Simulation summary

Formula  Space group  Case  Theory  Remark  Reciprocal of the direction-averaged inverse hole effective mass [m_e]
SnAu2F8  P-1  -  r²SCAN+D3(BJ)  doubtful  5.688
Ba$_{2}$ZrO$_{2}$Se$_{2}$  I4/mmm, no. 139  -  mBJ  -  0.538
C$_{6}$H$_{8}$N$_{2}$O$_{2}$  P2$_{1}$/c, no. 14  -  rVV10  -  2.849
SnH$_{3}$BCl$_{5}$NSi  P2$_{1}$/m, no. 11  -  r²SCAN+rVV10  -  3.176
LaY3Hf4O14  R-3m  -1.5% biaxial strain in the (0001) plane  DFT-PBEsol  doubtful  0.753
La$_{6}$UO$_{12}$  R$\bar{3}$, no. 148  -  DFT (r2SCAN)  -  3.275
NaSr$_{2}$Fe$_{2}$N$_{3}$  C2/c, no. 15  uniaxial strain ε = -1.5% along [100]  DFT (r2SCAN)  doubtful  1.220
C5H10N2Te2  C2/c  at 6 GPa  rVV10  -  0.764
Sr$_{2}$Bi$_{2}$O$_{7}$  C2/m, no. 12  constrained to the Sr$_{2}$V$_{2}$O$_{7}$ lattice  DFT (r2SCAN)  -  0.708
CaB$_{2}$O$_{3}$F$_{2}$  P31m, no. 157  -  WC  -  1.652
ScGe$_{3}$O$_{6}$H$_{3}$  R3m, no. 160  -  SCAN  doubtful  4.264
Cs$_{2}$MgSnSe$_{4}$  I$\bar{4}$2m, no. 121  -  r²SCAN-L  -  0.760
Mg$_{2}$RuH$_{6}$  Fm$\bar{3}$m, no. 225  -  DFT-PBEsol  doubtful  8.257
Mg2SnZnO4  P2/m  at 16 GPa  BLYP+D3  -  0.968
lithia (Li$_{2}$O)  Pnma, no. 62  under an applied pressure of 16 GPa  DFT (r2SCAN)  -  1.495
SiCl$_{2}$F$_{3}$At  Cmce, no. 64  under an applied pressure of 0.5 GPa  r²SCAN+D3(BJ)-ATM  -  1.221